First-principles data

phosphorus substituted for silicon at the Σ11 (113)[1-10] symmetrical tilt grain boundary in fluorite-structured CoSi2, one solute atom per 0.94 nm²
functional: RPBE
remark: not checked against measurements; the fracture surfaces are metastable
Rice-Wang ΔW_sep per solute, most favorable free-surface site on either side of the fracture (< 0 embrittling): -0.63 eV

Ni at the Σ9 (114)[1-10] symmetric tilt grain boundary in bcc W, one solute atom per 0.85 nm²
functional: DFT (PBEsol)
remark: only its sign in r2SCAN was checked against measurements
Rice-Wang ΔW_sep per solute, most favorable free-surface site on either side of the fracture (< 0 embrittling): -0.45 eV

interstitial H at the metastable form of the coincidence interface of Al3Sc(111) with N-terminated wurtzite AlN(000-1), one solute atom per 1.16 nm², matched at 4:13 surface cells, rotated by 13.9°, AlN strained by 3.2% and 3.2%
functional: RPBE
remark: the same calculation in r2SCAN missed its lab check; an idealized interface, with no sites tried inside the AlN; the clean interface may be only metastable; the conductor would break within itself first; the fracture surfaces are metastable; includes a transfer of charge that parted faces wouldn't have
solute-induced change in the work of separation per solute atom in the Rice-Wang model, solute on the AlN side after fracture (negative = embrittling): -1.95 eV

interstitial C at the coincidence interface of RuAl(110) with Ti-terminated TiN(111), one solute atom per 1.64 nm², matched at 13:21 surface cells, rotated by 11.3°, TiN strained by 1.7% and -1.2%
functional: RPBE
remark: the same calculation in r2SCAN missed its lab check; an idealized interface, with no sites tried inside the TiN; the conductor would break within itself first
solute-induced change in the work of separation per solute atom in the Rice-Wang model, solute on the TiN side after fracture (negative = embrittling): 0.48 eV

W-site Al at the commensurate tetragonal WSi2(110)/TiN(111) heterointerface, Ti-terminated on the TiN side, one solute atom per 0.71 nm², matched at 4:9 surface cells, rotated by 0.2°, TiN strained by 1.2% and 0.4%
functional: DFT (PBEsol)
remark: the same calculation in r2SCAN missed its lab check; an idealized interface, with no sites tried inside the TiN; the conductor would break within itself first
solute-induced change in the work of separation per solute atom in the Rice-Wang model, solute on the WSi2 side after fracture (negative = embrittling): -1.14 eV

sulfur atom replacing aluminum at the Σ3 [1-10](112) symmetric tilt grain boundary in NiAl of CsCl type, one solute atom per 0.80 nm²
functional: DFT (PBEsol)
remark: not checked against measurements
Rice-Wang ΔW_sep per solute, most favorable free-surface site on either side of the fracture (< 0 embrittling): -1.93 eV

F at the Σ3 (112)[1-10] symmetric tilt grain boundary in fcc Ir, one solute atom per 0.72 nm²
functional: DFT (PBEsol)
remark: only its sign in r2SCAN was checked against measurements
Rice-Wang change in cleavage work per impurity atom (negative when embrittling), impurity left in place on cleavage: -1.84 eV

Mg-segregated Cu(111)/Ti(0001) coincidence interface, one solute atom per 0.66 nm², matched at 4:3 surface cells, rotated by 30°, Ti strained by -0.6% and -0.6%
functional: DFT (r2SCAN)
remark: this method missed its lab check; an idealized interface, with no sites tried inside the Ti; the conductor would break within itself first
Rice-Wang change in work of separation per solute atom, solute on the Cu fracture surface (negative if embrittling): -0.60 eV
areal change in interface separation energy caused by the solute, solute left on the Cu surface: -0.14 J m⁻²

S_Ni substitutional defect at the coincidence-site interface of NiAl(110) and cubic (3C) SiC(111) with Si termination, one solute atom per 1.16 nm², matched at 10:14 surface cells, rotated by 10.9°, SiC strained by 1.4% and -0.6%
functional: DFT (r2SCAN)
remark: this method missed its lab check; an idealized interface, with no sites tried inside the SiC; includes a transfer of charge that parted faces wouldn't have
solute-induced change in the work of separation per solute atom in the Rice-Wang model, solute on the SiC side after fracture (negative = embrittling): -1.67 eV
shift in the work of separation per unit interface area due to segregation, for cleavage leaving the solute on SiC: -0.23 J m⁻²

ruthenium at the Σ5 (001) twist grain boundary in body-centered cubic molybdenum, one solute atom per 0.99 nm²
functional: DFT (PBEsol)
remark: only its sign in r2SCAN was checked against measurements
Rice-Wang ΔW_sep per solute, most favorable free-surface site on either side of the fracture (< 0 embrittling): 0.05 eV

fcc Cu Σ13 (510)[001] symmetric tilt grain boundary containing C, one solute atom per 0.98 nm²
functional: DFT (r2SCAN)
remark: only its sign was checked against measurements
Rice-Wang change in cleavage work per impurity atom (negative when embrittling), impurity left in place on cleavage: -0.06 eV
change in work of separation per unit area (solute left in its as-cleaved position): -0.01 J m⁻²

Σ5 (210)[001] symmetric tilt CSL boundary in L1₂ Al3Sc with Sc substituted by S, one solute atom per 1.12 nm²
functional: DFT (PBEsol)
remark: not checked against measurements; a lower, rearranged form isn't counted
Rice-Wang change in cleavage work per impurity atom (negative when embrittling), impurity left in place on cleavage: -1.09 eV

interstitial F at the Σ5 (310)[001] symmetric tilt grain boundary in CsCl-type RuAl, one solute atom per 0.84 nm²
functional: RPBE
remark: not checked against measurements
Rice-Wang change in cleavage work per impurity atom (negative when embrittling), impurity left in place on cleavage: -2.89 eV

Mo substituting for Cu at the (101)[010] symmetric tilt grain boundary in θ-CuAl2, one solute atom per 0.92 nm²
functional: DFT (PBEsol)
remark: not checked against measurements; a lower structure of the clean boundary exists
Rice-Wang ΔW_sep per solute, most favorable free-surface site on either side of the fracture (< 0 embrittling): 0.01 eV

B-doped (11-23)[1-100] symmetric tilt GB in hcp Ru, one solute atom per 0.83 nm²
functional: RPBE
remark: only its sign in r2SCAN was checked against measurements
Rice-Wang change in cleavage work per impurity atom (negative when embrittling), impurity left in place on cleavage: 0.21 eV

Ta segregant at the Ti-terminated Ru(0001)/TiN(111) coincidence interface, one solute atom per 1.01 nm², matched at 16:13 surface cells, rotated by 13.9°, TiN strained by 0.3% and 0.3%
functional: RPBE
remark: the same calculation in r2SCAN missed its lab check; an idealized interface, with no sites tried inside the TiN; the conductor would break within itself first
solute-induced change in the work of separation per solute atom in the Rice-Wang model, solute on the TiN side after fracture (negative = embrittling): 2.90 eV

MoSi2 (C11b), (112)[1-10] symmetric tilt GB, S on Si site, one solute atom per 0.82 nm²
functional: RPBE
remark: not checked against measurements
Rice-Wang ΔW_sep per solute, most favorable free-surface site on either side of the fracture (< 0 embrittling): -1.95 eV

W segregated to the coincidence interface between Mo(110) and body-centered cubic Ta(110), one solute atom per 0.63 nm², matched at 9:8 surface cells, rotated by 19.5°, Ta strained by 1.1% and 1.1%
functional: DFT (r2SCAN)
remark: this method missed its lab check; an idealized interface, with no sites tried inside the Ta; an atom of the conductor has entered the other material
Rice-Wang change in work of separation per solute atom, solute on the Mo fracture surface (negative if embrittling): 0.00 eV
areal change in interface separation energy caused by the solute, solute left on the Mo surface: 0.00 J m⁻²

H segregant at the N-terminated Rh(111)/WC-type TaN(0001) coincidence interface, one solute atom per 1.00 nm², matched at 16:13 surface cells, rotated by 13.9°, TaN strained by 1.5% and 1.5%
functional: RPBE
remark: the same calculation in r2SCAN missed its lab check; an idealized interface, with no sites tried inside the TaN; the fracture surfaces are metastable
solute-induced change in the work of separation per solute atom in the Rice-Wang model, solute on the TaN side after fracture (negative = embrittling): -1.11 eV

bismuth at the coincidence-lattice interface of copper (111) with the (0001) face of β-phase Si3N4, one solute atom per 0.50 nm², matched at 9:1 surface cells, rotated by 0°, Si3N4 strained by -0.3% and -0.3%
functional: DFT (PBEsol)
remark: the same calculation in r2SCAN missed its lab check; an idealized interface, with no sites tried inside the Si3N4; the conductor would break within itself first; the fracture surfaces are metastable
Rice-Wang change in work of separation per solute atom, solute on the Cu fracture surface (negative if embrittling): -2.02 eV

Ti at the coincidence interface of Cu(111) with Ti-terminated TiN(111), one solute atom per 0.66 nm², matched at 4:3 surface cells, rotated by 30°, TiN strained by -2.4% and -2.4%
functional: RPBE
remark: the same calculation in r2SCAN missed its lab check; an idealized interface, with no sites tried inside the TiN; the conductor would break within itself first
Rice-Wang change in work of separation per solute atom, solute on the Cu fracture surface (negative if embrittling): 0.20 eV

interfacial Cl at coincident Ir(111)/TiN(001), one solute atom per 1.02 nm², matched at 16:11 surface cells, rotated by 4.3°, TiN strained by 3.6% and 0.3%
functional: RPBE
remark: the same calculation in r2SCAN missed its lab check; an idealized interface, with no sites tried inside the TiN
Rice-Wang change in work of separation per solute atom, solute on the Ir fracture surface (negative if embrittling): -3.68 eV

O segregant at the N-terminated Mo(110)/WC-type TaN(0001) coincidence interface, one solute atom per 1.05 nm², matched at 15:14 surface cells, rotated by 0.4°, TaN strained by 1.4% and -0.7%
functional: DFT (r2SCAN)
remark: this method missed its lab check; an idealized interface, with no sites tried inside the TaN; the fracture surfaces are metastable; the host has moments that may be an artifact
Rice-Wang change in work of separation per solute atom, solute on the Mo fracture surface (negative if embrittling): -2.30 eV
areal change in interface separation energy caused by the solute, solute left on the Mo surface: -0.35 J m⁻²

Cl substituting for Ti at the coincidence interface of C54 TiSi2(001) with bcc Ta(110), one solute atom per 1.18 nm², matched at 6:15 surface cells, rotated by 10.7°, Ta strained by 1.6% and 0.2%, with a the shortest axis and c the longest
functional: RPBE
remark: the same calculation in r2SCAN missed its lab check; an idealized interface, with no sites tried inside the Ta; the conductor would break within itself first
Rice-Wang change in work of separation per solute atom, solute on the Ta fracture surface (negative if embrittling): -3.76 eV

interstitial O at the (111) twin boundary in MnP-type NiSi, one solute atom per 1.14 nm²
functional: RPBE
remark: not checked against measurements; the cut leaves faces that lie above the crystal's plain ones
Rice-Wang ΔW_sep per solute, most favorable free-surface site on either side of the fracture (< 0 embrittling): -1.84 eV

Bi at the coincidence interface of Cu(111) with Ta-terminated WC-type TaN(0001), one solute atom per 0.66 nm², matched at 4:3 surface cells, rotated by 30°, TaN strained by -0.6% and -0.6%
functional: DFT (r2SCAN)
remark: this method missed its lab check; an idealized interface, with no sites tried inside the TaN; the host has moments that may be an artifact; the conductor would break within itself first
solute-induced change in the work of separation per solute atom in the Rice-Wang model, solute on the TaN side after fracture (negative = embrittling): -3.83 eV
shift in the work of separation per unit interface area due to segregation, for cleavage leaving the solute on TaN: -0.92 J m⁻²

Cu at the Σ11 (113)[1-10] symmetric tilt grain boundary in fcc Rh, one solute atom per 0.84 nm²
functional: DFT (PBEsol)
remark: only its sign in r2SCAN was checked against measurements
Rice-Wang ΔW_sep per solute, most favorable free-surface site on either side of the fracture (< 0 embrittling): -0.50 eV

WSi2 (C11b), (112)[1-10] symmetric tilt GB, Cl on W site, one solute atom per 0.82 nm²
functional: DFT (r2SCAN)
remark: not checked against measurements
Rice-Wang ΔW_sep per solute, most favorable free-surface site on either side of the fracture (< 0 embrittling): -4.61 eV
ΔW_sep (solute at its lowest-energy fracture-surface site): -0.90 J m⁻²
surface segregation energy from a substitutional site in bulk WSi2, solute at its most stable site on either fracture surface (negative if bound): -6.53 eV

Cu(111)/double-layer graphene coincidence interface containing Mg, one solute atom per 0.66 nm², matched at 12:13 surface cells, rotated by 16.1°, graphene strained by -1.5% and -1.5%
functional: r2SCAN+rVV10
remark: the same calculation in r2SCAN missed its lab check; an idealized interface, with no sites tried inside the graphene
Rice-Wang change in work of separation per solute atom, solute on the Cu fracture surface (negative if embrittling): -0.15 eV
areal change in interface separation energy caused by the solute, solute left on the Cu surface: -0.04 J m⁻²

interstitial O at the coincidence interface of B20 CoSi(001) with O-terminated α-quartz SiO2(0001), one solute atom per 1.54 nm², matched at 8:7 surface cells, rotated by 0°, SiO2 strained by 2.9% and 1.8%
functional: DFT (r2SCAN)
remark: this method missed its lab check; an idealized interface, with no sites tried inside the SiO2; the partner has distorted; may not be fully relaxed; the host has moments that may be an artifact; the interface was relaxed in a higher electronic state; the conductor would break within itself first; the fracture surfaces are metastable; the bare oxygen-rich face may have a lower form
solute-induced change in the work of separation per solute atom in the Rice-Wang model, solute on the CoSi side after fracture (negative = embrittling): -0.48 eV
shift in the work of separation per unit interface area due to segregation, for cleavage leaving the solute on CoSi: -0.05 J m⁻²

interstitial O at the metastable form of the coincidence interface of Al-terminated θ-CuAl2(001) with N-terminated WC-type TaN(0001), one solute atom per 1.08 nm², matched at 3:15 surface cells, rotated by 15°, TaN strained by 0.1% and -3.7%
functional: DFT (r2SCAN)
remark: this method missed its lab check; an idealized interface, with no sites tried inside the TaN; the clean interface may be only metastable; a lower structure may exist; the fracture surfaces are metastable; the host has moments that may be an artifact; the conductor would break within itself first
solute-induced change in the work of separation per solute atom in the Rice-Wang model, solute on the CuAl2 side after fracture (negative = embrittling): 0.20 eV
shift in the work of separation per unit interface area due to segregation, for cleavage leaving the solute on CuAl2: 0.03 J m⁻²

interstitial H at the Σ5 (210)[001] symmetric tilt grain boundary in fluorite NiSi2, one solute atom per 1.30 nm²
functional: DFT (r2SCAN)
remark: not checked against measurements; the cut leaves faces that lie above the crystal's plain ones
Rice-Wang ΔW_sep per solute, most favorable free-surface site on either side of the fracture (< 0 embrittling): -0.93 eV
ΔW_sep (solute at its lowest-energy fracture-surface site): -0.11 J m⁻²
fracture-surface segregation energy, lowest over the sites of both surfaces, relative to interstitial solute in bulk NiSi2 (negative = attractive): -2.31 eV